Simulation summary

compound	symmetry	theory	maximum polar-mode LO frequency ω_LO [cm^-1]
ordered Ba0.5Ca0.5O	Pnma	r2SCAN	506
SrCaZnN2	I4mm	r2SCAN	784
NiGeS	Pca21	r2SCAN	381
SrY2O4	Pnma	r2SCAN	628
BaGeB2Se6	P1	r2SCAN	628
SrMgSF2	P4mm	r2SCAN	462
Cs3FeBr5	I4/mcm	r²SCAN+U+rVV10 and HSE06	259
SrSnV2O8	C2/c	r2SCAN	1000
KLiTe	P4/nmm	r²SCAN and r²SCAN+rVV10	348
VO(SeO3)	P21/c	r²SCAN+U and HSE06	996
LaAlTe2	Pm	r²SCAN and r²SCAN+rVV10	292
Co5FeS8	F-43m	r²SCAN+U and HSE06	405